First-principles data

Crystal & Case & Theory & Remark & Increase in resistance-area product over the clean boundary [fΩ m²] & ASR (area-specific resistance) [fΩ m²] & Average reflection probability R [%] & Landauer G/A [×10¹⁵ S/m²] \\
\hline
Cl in fcc Rh (at the Σ3 (111)[1-10] coherent twin STGB) & on Rh sites, solute coverage 3.2 atoms/nm² & PBEsol + Landauer transport & the same calculation in r2SCAN missed its lab check on pure metals' clean boundaries; may not be converged & 0.193 & 0.271 & 37.3 & 1.377 \\
Al at the Σ9 (114)[1-10] symmetric tilt boundary in body-centred cubic W & on W sites, solute coverage 1.17 atoms/nm² & LAK + Landauer transport & the same calculation in r2SCAN missed its lab check on pure metals' clean boundaries; the functionals differ widely on the added resistance; may not be converged & 0.040 & 1.59 & 54.9 & 0.3456 \\
fcc Ir Σ9 (221)[1-10] symmetrical tilt grain boundary containing Ta & on Ir sites, solute coverage 1.13 atoms/nm² & PBEsol + Landauer transport & the same calculation in r2SCAN missed its lab check on pure metals' clean boundaries; may not be converged & 0.058 & 0.669 & 56.9 & 0.8514 \\
Al substitutionals on Ti sites at the (101) TB in C54 TiSi2 & 2.49 solutes/nm², a < b < c setting & r²SCAN + Landauer transport & this method missed its lab check on pure metals' clean boundaries; may not be converged & 0.353 & 1.34 & 46.2 & 0.3463 \\
hcp Ru (11-21)[1-100] symmetrical tilt grain boundary containing Mg & on Ru sites, solute coverage 4.77 atoms/nm² & LAK + Landauer transport & the same calculation in r2SCAN missed its lab check on pure metals' clean boundaries; the solute changed the boundary's structure; may not be converged & 0.262 & 0.660 & 51.0 & 0.7719 \\
fcc Cu Σ9 (114)[1-10] symmetrical tilt grain boundary containing Mg & on Cu sites, solute coverage 0.92 atoms/nm² & r²SCAN + Landauer transport & this method missed its lab check on pure metals' clean boundaries; a lower structure may exist; may not be converged & 0.007 & 0.125 & 12.4 & 0.9924 \\
Ta substituting for Al at the Σ3 (111)[1-10] symmetric tilt grain boundary in CsCl-type NiAl & solute coverage 7.04 atoms/nm² & LAK + Landauer transport & the same calculation in r2SCAN missed its lab check on pure metals' clean boundaries; may not be converged & 2 & 2.72 & 74.6 & 0.2741 \\
W substituting for Al at the Σ3 (112)[1-10] symmetric tilt grain boundary in L12 Al3Sc & 0.61 solute atoms per nm² & r²SCAN + Landauer transport & this method missed its lab check on pure metals' clean boundaries; may not be converged & -0.050 & 1.73 & 49.3 & 0.2849 \\